First-principles data

Sc₄In₃N₇ [R3m, #160]; HSE12s; calculated energy gap: 2.00 eV
Pb₃Sn₃SeS₅ [Cm, #8], (100)-plane biaxial strain: +1.5%, cell clamped out of plane; vdW-DF3-opt1; calculated energy gap: 0.74 eV
Ta₄AlW₅ [P4/mmm, #123]; hybrid DFT (HSE06); calculated energy gap: 0.00 eV
Co₂HfSi₂ [I4/mmm, #139], ε_biax = -0.75% in the (100) plane; hybrid DFT (HSE06); calculated energy gap: 0.00 eV
Cs₂SiClBr₅ [I4mm, #107]; hybrid DFT (HSE06); calculated energy gap: 3.19 eV
LaLuNSeF [C2/m, #12]; hybrid DFT (HSE06); calculated energy gap: 2.29 eV
Sn₅Ge₂Si₃ [Imm2, #44], ε_biax = -2.4% in the (100) plane; hybrid DFT (HSE06); calculated energy gap: 0.00 eV
LiGaSSe [I2₁2₁2₁, #24]; DFT (r2SCAN); calculated energy gap: 3.15 eV
InGa₃BSb₅ [R3m, #160]; rMS-RPBEl; calculated energy gap: 0.00 eV
Ti2BN [Cmcm], +0.75% shear strain between [100] and [010]; DFT (PBEsol); calculated energy gap: 0.00 eV
ilmenite magnesium metastannate; hybrid DFT (HSE06); calculated energy gap: 4.51 eV [measured: MgSnO3 (phase not stated): optical gap = 3.38 eV (film, direct allowed, spray-deposited from 1:1 Mg:Sn solution, annealed at 500 C, Tauc plot)]
MgZn₃Se₄ [P3m1, #156], keeping the MgZn₃S₄ lattice; evGW0@r²SCAN; calculated energy gap: 3.73 eV
Rb₄Br₃I [Cmmm, #65]; BEEF-vdW; calculated energy gap: 3.85 eV
Rb₂NaLiSe₂ [P4̄m2, #115], keeping the Cs₂NaLiSe₂ lattice; DFT (r2SCAN); calculated energy gap: 2.46 eV
BaGe₂Si₂ [P3̄m1, #164]; DFT-LDA; calculated energy gap: 0.00 eV
B₂NP [Pmn2₁, #31], shear strain of +1.8% between the [100] and [010] directions; GFN1-xTB (tight binding); calculated energy gap: 1.86 eV